Computed values

non-crystalline InGaZnO₄ formed by cooling at 3 kelvin per picosecond, In atom (with a share of the trapped electrons; neighbours O at 2.15, 2.17, 2.17, 2.21 and 2.38 Å; nearest metal Ga at 2.53 Å; 4.04 Å from the defect) at interstitial H (charge -1; as a hydroxyl; nearest metals Ga at 2.4 Å, Ga at 2.4 Å, Zn at 2.5 Å, In at 3.1 Å and In at 3.2 Å) by r2SCAN ΔSCF (remark: not checked against measurements; a learned potential made the glass; metals trap two of the electrons, and in HSE06 such forms are almost never as stable as charge +1; includes a lasting rearrangement of the glass; without the cell's charged background, about 0.2 eV higher per unit of positive charge) -> core-level In 3d binding-energy shift (relative to its element's mean in the defect-free film) -0.59 eV